Within PBEsol, the (100) surface of BaCo2B2 [I4/mmm] (12.6 Å film) is found to have a mean density of states in a window of roughly ±0.2 eV centred on EF of 0.572 states/eV per atom.

Within OFR2, YAu2Al2 [No. 139] is found to have a mean density of states in a window of roughly ±0.2 eV centred on EF of 0.476 states/eV per atom.

A (001)-oriented slab of CmAs (about 12 Å thick) was studied in PBEsol+SOC, where its mean density of states in a window of roughly ±0.2 eV centred on EF equals 0.185 states/eV per atom, its largest local spin magnetic moment μ_spin equals 6.480 Bohr magnetons and its maximum on-site orbital magnetic moment (absolute value) equals 0.089 Bohr magnetons.

A (001)-oriented slab of Zr3Sn (about 10 Å thick, with Ge for the outermost Sn) was studied in r2SCAN, where its mean density of states in a window of roughly ±0.2 eV centred on EF equals 1.188 states/eV per atom.

Within TM, the (10-11) surface of Mg2ScPd2 [P-3m1] (12.7 Å film) is found to have a mean density of states in a window of roughly ±0.2 eV centred on EF of 0.583 states/eV per atom.

Within optPBE-vdW, YNi4GaAl2 [R-3m] is found to have a mean density of states in a window of roughly ±0.2 eV centred on EF of 0.431 states/eV per atom.

Within HSE06, the (100) surface of La3B2N4 [Immm] (7.2 Å film) is found to have a mean density of states in a window of roughly ±0.2 eV centred on EF of 0.272 states/eV per atom.

TiNbMo(11-20) [No. 156] (6.7 Å film) was studied in r2SCAN, where its mean density of states in a window of roughly ±0.2 eV centred on EF equals 1.272 states/eV per atom.

Within PBEsol, TiNb4C4(001) [No. 87] (8.9 Å film) (remark: doubtful) is found to have a mean density of states in a window of roughly ±0.2 eV centred on EF of 0.351 states/eV per atom.

Within r2SCAN, YIr2GaSi(100) [No. 129] (4.1 Å film) (remark: doubtful) is found to have a mean density of states in a window of roughly ±0.2 eV centred on EF of 0.335 states/eV per atom.

Hf3Mn2Pd(110) [No. 123] (9.0 Å film) was studied in HSE06, where its mean density of states in a window of roughly ±0.2 eV centred on EF equals 0.446 states/eV per atom, its DOS spin polarization near EF equals 5.50 % and its largest local spin magnetic moment μ_spin equals 3.886 Bohr magnetons.

Within optB88-vdW, Mg2LaPd(110) [No. 63] (11.9 Å film) is found to have a mean density of states in a window of roughly ±0.2 eV centred on EF of 0.759 states/eV per atom.

SrAg2Al2(100) [No. 139] (6.5 Å film) was studied in SCAN+rVV10, where its mean density of states in a window of roughly ±0.2 eV centred on EF equals 0.445 states/eV per atom.

Within r²SCAN+rVV10, Hf4SbAs2P [No. 187] is found to have a mean density of states in a window of roughly ±0.2 eV centred on EF of 0.242 states/eV per atom.

Ru4IrNiAl4(110) [No. 99] (4.1 Å film) was studied in LDA, where its mean density of states in a window of roughly ±0.2 eV centred on EF equals 1.189 states/eV per atom.

Nb2VAu(110) [No. 123] (4.6 Å film) was studied in MGGAC, where its mean density of states in a window of roughly ±0.2 eV centred on EF equals 0.874 states/eV per atom.